Simulation summary

orthorhombic Li2CaRuF8 (Cmmm) by r2SCAN shifted to the HSE06 gap -> refractive index n along [100] at λ = 589 nm 1.51, index of refraction along b at a wavelength of 589 nm 1.62, index of refraction for c-polarized light (589 nm) 1.55
monoclinic Hg2PuF8 (C2) by r2SCAN shifted to the HSE06 gap -> refractive index at 17° from [001] at a wavelength of 589 nm 1.69, refractive index at 589 nm for light polarized at 27° to a 1.72, index of refraction along b at a wavelength of 589 nm 1.72
RaPbF6 (R-3) by r2SCAN shifted to the HSE06 gap -> refractive index at 589 nm (E ⊥ c) 1.60, index of refraction for c-polarized light (589 nm) 1.65
monoclinic NaCaMn2(HPO4)2(PO4) (C2/c) by r2SCAN+U shifted to the HSE06 gap -> refractive index at 589 nm for light polarized at 57° to a 1.63, refractive index at 31° from [001] at a wavelength of 589 nm 1.65, index of refraction along b at a wavelength of 589 nm 1.67
RaCo2(PO4)2·H2O (C2) by r2SCAN+U shifted to the HSE06 gap -> refractive index at 45° from [001] at a wavelength of 589 nm 1.69, index of refraction along b at a wavelength of 589 nm 1.70, refractive index at 589 nm for light polarized at 43° to a 1.71
monoclinic CeWO5 (C2/c) by r2SCAN shifted to the HSE06 gap -> index of refraction for c-polarized light (589 nm) 2.33, index of refraction along b at a wavelength of 589 nm 2.42, n(589 nm) for E ⊥ bc 2.72
Ba2CoB6O12 (R-3) by r2SCAN+U shifted to the HSE06 gap -> refractive index at 589 nm (E ⊥ c) 1.74, index of refraction for c-polarized light (589 nm) 1.66
tetragonal NaAgAl2Te4 (I-4) by r2SCAN+rVV10 shifted to the HSE06 gap -> refractive index at 589 nm (E ⊥ c) 2.77, index of refraction for c-polarized light (589 nm) 2.72
monoclinic Ag3SF (C2/m) by r2SCAN shifted to the HSE06 gap -> refractive index n along [100] at λ = 589 nm 2.78, refractive index n for 589 nm light polarised normal to (001) 3.07, index of refraction along b at a wavelength of 589 nm 3.16
1T-platinum disulfide by r2SCAN+rVV10 shifted to the HSE06 gap -> refractive index at 589 nm (E ⊥ c) 5.83, index of refraction for c-polarized light (589 nm) 4.65
rhombohedral Rb2Eu(CO3)2 (R-3m) by r2SCAN shifted to the HSE06 gap -> refractive index at 589 nm (E ⊥ c) 1.71, index of refraction for c-polarized light (589 nm) 1.56
monoclinic Ru2O2F3 (C2/c) by r2SCAN shifted to the HSE06 gap -> refractive index at 34° from [001] at a wavelength of 589 nm 2.78, index of refraction along b at a wavelength of 589 nm 2.77, refractive index at 589 nm for light polarized at 50° to a 3.08
triclinic NaEu(SeO4)2 (P-1) by r2SCAN shifted to the HSE06 gap -> real part of the refractive index at 589 nm with the electric field 24° off the b axis 1.78, refractive index at 53° from [001] at a wavelength of 589 nm 1.80, refractive index at 589 nm for light polarized at 40° to a 1.86
SbSeBr (Pnma) by r2SCAN+rVV10 shifted to the HSE06 gap -> refractive index n along [100] at λ = 589 nm 3.12, index of refraction along b at a wavelength of 589 nm 3.66, index of refraction for c-polarized light (589 nm) 3.56
trigonal EuAlTeO6 (P312) by r2SCAN shifted to the HSE06 gap -> refractive index at 589 nm (E ⊥ c) 1.88, index of refraction for c-polarized light (589 nm) 1.90
monoclinic NiTc2O8 (C2/m) by r2SCAN+U+rVV10 shifted to the HSE06 gap -> index of refraction along b at a wavelength of 589 nm 2.04, refractive index at 27° from [001] at a wavelength of 589 nm 2.23, refractive index at 589 nm for light polarized at 19° to a 2.29
tetragonal AcZn2PN4 (I-42m) by r2SCAN shifted to the HSE06 gap with spin–orbit coupling -> refractive index at 589 nm (E ⊥ c) 2.47, index of refraction for c-polarized light (589 nm) 2.37
rhombohedral Li3BaCrN3 (R-3) by r2SCAN shifted to the HSE06 gap -> refractive index at 589 nm (E ⊥ c) 3.52, index of refraction for c-polarized light (589 nm) 2.16
rhombohedral KCeIn2Br6 (R3) by r2SCAN+U shifted to the HSE06 gap -> refractive index at 589 nm (E ⊥ c) 1.84, index of refraction for c-polarized light (589 nm) 1.82
tetragonal calcium disulfide (I4/mcm) by r2SCAN shifted to the HSE06 gap -> refractive index at 589 nm (E ⊥ c) 2.57, index of refraction for c-polarized light (589 nm) 2.21
Fe3O2(PO4)2 (P21/c) by r2SCAN+U shifted to the HSE06 gap -> refractive index at 44° from [001] at a wavelength of 589 nm 2.29, index of refraction along b at a wavelength of 589 nm 2.92, refractive index at 589 nm for light polarized at 15° to a 3.09
rhombohedral KNa2SbBr6 (R3) by r2SCAN+rVV10 shifted to the HSE06 gap -> refractive index at 589 nm (E ⊥ c) 2.05, index of refraction for c-polarized light (589 nm) 2.04
SrCd2Cl6 (P-31m) by r2SCAN+rVV10 shifted to the HSE06 gap -> refractive index at 589 nm (E ⊥ c) 1.79, index of refraction for c-polarized light (589 nm) 1.78
trigonal LiGeSbSe3 (P3m1) by r2SCAN shifted to the HSE06 gap -> refractive index at 589 nm (E ⊥ c) 5.62, index of refraction for c-polarized light (589 nm) 4.95